Simulation summary

Formula & Symmetry & Case & Functional & Result \\
\hline
LaInS₃ & P2₁/m & at T = 300 K & r2SCAN+rVV10 & median heat-carrier speed in the most thermally conductive direction 2.1 km/s; median τph (heat carriers, highest-κ direction) 16 ps \\
DyAl & Pbcm & - & r2SCAN meta-GGA & electron-phonon coupling parameter λep 0.31; proportion of the total e-ph coupling strength λ carried by the three lowest-lying branches 11 %; superconducting transition temperature neglecting 4f magnetic moments 0.00 K; anisotropic superconducting Tc neglecting 4f magnetic moments 0.00 K; γ (with electron-phonon mass enhancement) 3.2 mJ/(K² mol of formula units); N_↑(EF) + N_↓(EF) 0.52 per eV per atom \\